Crystal, Symmetry, Case, Functional, Remark, Result
alpha-quartz SiO2, "P3_221, No. 154", "nitrogen atom occupying an oxygen lattice site next to a tin atom occupying a silicon lattice site, charge 0, spin 1/2, about C1 symmetry, nucleus: N with 1 Si at 1.71 Å and 1 Sn at 1.99 Å, part of the defect and with the most spin", hybrid DFT (HSE06), -, site-projected net spin of p character (PAW sphere) 0.564 electrons
a 4-atom Al cluster on bare monoclinic HfO2(-111), -, "lowest form found, unreacted with the surface", rev-vdW-DF2, the same calculation in r2SCAN+rVV10 missed its lab check; rests on an intact structure that is metastable against reacting with the surface, "energy released per atom when isolated adatoms aggregate into the cluster (positive if exothermic) 0.44 eV; single-atom removal energy, referenced to an isolated adatom on the surface 0.89 eV"
H-terminated Si(100)-(2×1) (one H per dimer atom), -, "band of the bend of SiH bonded to three Si (4 modes per cell) at the reacting site after the step Si-H* + RuCp2 → Si-Ru(C5H5)* + CpH, in-plane cell area of 1.2 nm²", r2SCAN+rVV10, the product may have lower forms, lower end of the band's harmonic frequency range 613 1/cm; position of the band's highest-lying mode in the harmonic approximation 653 1/cm
isolated Xe⁰–Hg⁰ atom pair, -, "zero of energy at infinitely separated atoms, lowest electronic state obtained", scalar-relativistic LDA, not checked against measurements, interatomic potential at 1.5 Å 46.17 eV; interatomic potential at 1.6 Å 31.73 eV; interatomic potential at 1.8 Å 15.34 eV; interatomic potential at 2 Å 7.614 eV; interatomic potential at 2.2 Å 3.845 eV; interatomic potential at 2.4 Å 1.935 eV